DFT results

| compound | symmetry | case | theory | result | expt. |
|---|---|---|---|---|---|
| AlAs₂Ga | Pmn2₁ | - | MACE-MPA-0+D3(BJ) (machine-learned potential) | bulk modulus B 82 GPa | - |
| Sn | Imma | ε_biax = -4.5% in the (001) plane | GGA-PBE | DOS within ~0.2 eV of E_F 0.448 states/eV per atom; average v_F 12.52 10⁵ m/s; average in-plane stress (tensile positive) -5.109 GPa | - |
| Mo₃Ru₁₂W | Pmm2 | ε_[001] = -3%, uniaxial | GGA-PBEsol | volume 13.6 Å³ per atom | - |
| HfSe₆VZr | - | 2D slab | GGA-PBE | enthalpy of formation -1.08 eV atom⁻¹ | - |
| F₃Mg₃N | Pm3̄m | - | LDA | enthalpy of formation -2.72 eV atom⁻¹ | - |
| CrHf₄N₆Nb | P3̄m1 | ε_[0001] = +1.2%, uniaxial | GGA-PBEsol | volume 10.7 Å³ per atom | - |
| Zr2Br3Cl5 | P1 | -1% biaxial strain in the (001) plane | LDA | volume 26.7 Å³ per atom | - |
| 3C-SiC | F-43m | +3% uniaxial strain along [110] | PW91 | harmonic average of the effective mass of holes over crystal directions 0.489 m₀; strain energy 12.46 meV per atom; uniaxial normal stress (compression negative) 12.48 GPa | unstrained SiC (3C, F-43m): hole mass 0.45 m_e |